{"formula": "Mo₂Nb₂S₅Se₃", "sg": "P1, #1", "case": "Te_Se (site 1 of 3), sublattice concentration 1/6", "xc": "DFT (LDA)", "remark": "doubtful: it includes the strain energy of another functional's geometry", "ΔE_sub [eV]": 0.7}
{"formula": "NbRb₂Cl₆", "sg": "Fm3̄m, #225", "case": "Bi_Nb, sublattice concentration 1/4", "xc": "optB88-vdW", "remark": "doubtful: it includes the strain energy of another functional's geometry", "ΔE_sub [eV]": 1.4}
{"formula": "Pb₄S₂SeTe", "sg": "P1̄, #2", "case": "I_Te, sublattice concentration 1/4", "xc": "DFT (PBEsol)", "ΔE_sub [eV]": -0.1}
{"formula": "CaCdI4", "sg": "C2/m", "case": "Se substituting for I (next to 1 Ca and 2 Cd), 1 in 24", "xc": "PET-OMat-S+D3(BJ) (machine-learned potential)", "ΔE_sub [eV]": 1.6}
{"formula": "Bi₂Sb₄S₂Te₇", "sg": "P3m1, #156", "case": "Se_Te (site 5 of 7), sublattice concentration 1/21", "xc": "r2SCAN+rVV10", "remark": "doubtful: the cells may differ in a second way, such as a distortion that only some of them made, so their differences needn't come from the stated change", "ΔE_sub [eV]": -0.4}
{"formula": "Sc₃BSn", "sg": "R3̄m, #166", "case": "Pb_Sn, sublattice concentration 1/7", "xc": "r2SCAN+rVV10", "ΔE_sub [eV]": 0.3}
{"formula": "RuB", "sg": "P6̄m2, #187", "case": "substitutional vanadium impurity at the ruthenium site, sublattice concentration 1/18", "xc": "DFT (r2SCAN)", "ΔE_sub [eV]": 0.8}
{"formula": "Ta₂SrBa₃O₉", "sg": "P3̄m1, #164", "case": "S_O (6-fold site), sublattice concentration 1/27", "xc": "DFT (r2SCAN)", "ΔE_sub [eV]": 2.7}
{"formula": "PtPd3Ga4", "sg": "R3", "case": "Co substituting for Pd, 1 in 12", "xc": "PET-OMat-S (machine-learned potential)", "ΔE_sub [eV]": 1.1}
{"formula": "PdMoTa₂", "sg": "P4/mmm, #123", "case": "substitutional vanadium impurity at the molybdenum site, sublattice concentration 1/8", "xc": "PET-OMat-S (machine-learned potential)", "ΔE_sub [eV]": 0.2}
{"formula": "MnPd₂Te₄", "sg": "I4₁/amd, #141", "case": "Sb_Te, sublattice concentration 1/16", "xc": "DFT (PBEsol)", "ΔE_sub [eV]": 0.2}
{"formula": "Al₂Cu₃NiHf₂", "sg": "P3m1, #156", "case": "Zr_Hf (14-fold site), sublattice concentration 1/8", "xc": "hybrid DFT (HSE06)", "ΔE_sub [eV]": -0.1}
{"formula": "TaNi5", "sg": "Cmmm", "case": "Hf substituting for Ta, 1 in 6", "xc": "PET-OMAD-S (machine-learned potential)", "ΔE_sub [eV]": -0.3}
{"formula": "CuScCaSe₃", "sg": "Cmcm, #63", "case": "Pb_Cu, sublattice concentration 1/6", "xc": "SevenNet-0 (machine-learned potential)", "ΔE_sub [eV]": 2.0}
{"formula": "1T-TiS₂", "case": "Zr_Ti, sublattice concentration 1/9", "xc": "MS0", "remark": "doubtful: it includes the strain energy of another functional's geometry", "ΔE_sub [eV]": -0.6}
{"formula": "ordered BaSe₀.₅Te₀.₅", "sg": "Pmmn, #59", "case": "S_Se, sublattice concentration 1/8", "xc": "MS-B86bl", "remark": "doubtful: it includes the strain energy of another functional's geometry", "ΔE_sub [eV]": 0.1}
{"formula": "ZnAg₄", "sg": "C2/m, #12", "case": "Cu_Ag, sublattice concentration 1/24", "xc": "DFT (PBEsol)", "ΔE_sub [eV]": 0.2}
{"formula": "Zn3Al2Si3N8", "sg": "Pm", "case": "C substituting for N (site 6 of 8), 1 in 16", "xc": "DFT (r2SCAN)", "ΔE_sub [eV]": 1.2}
{"formula": "MgAg2Zn", "sg": "Fm-3m", "case": "Ca substituting for Mg, 1 in 8", "xc": "SevenNet-0 (machine-learned potential)", "ΔE_sub [eV]": 0.0}
{"formula": "SnSb₂Te₄", "sg": "R3̄m, #166", "case": "Bi_Sn, sublattice concentration 1/4", "xc": "rVV10", "ΔE_sub [eV]": 0.6}
{"formula": "Ag2Al2S3Te", "sg": "C2", "case": "Cl substituting for S (site 1 of 2), 1 in 12", "xc": "DFT (r2SCAN)", "ΔE_sub [eV]": 1.7}
{"formula": "SnHfS₄", "sg": "Imma, #74", "case": "In_Hf, sublattice concentration 1/4", "xc": "optB88-vdW", "remark": "doubtful: it includes the strain energy of another functional's geometry", "ΔE_sub [eV]": 4.4}
{"formula": "Al₃In₂As₃Sb₂", "sg": "Imm2, #44", "case": "Sn_Sb (next to 4 Al), sublattice concentration 1/10", "xc": "hybrid DFT (HSE06)", "remark": "doubtful: it includes the strain energy of another functional's geometry", "ΔE_sub [eV]": 1.8}
{"formula": "Nb₃Ti₃Ge₄", "sg": "C2, #5", "case": "Si_Ge (site 1 of 3), sublattice concentration 1/12", "xc": "DFT (PBEsol)", "ΔE_sub [eV]": -0.3}